{"compound": "HfTiGeSiO8", "space_group": "Pm", "method": "DFT-PBEsol", "formation enthalpy [eV per atom]": -2.71}
{"compound": "CdI2-type tin diselenide", "system": "2D sheet, 4 layers", "method": "PBEsol+D3(BJ)", "average electron effective mass [m₀]": 0.31}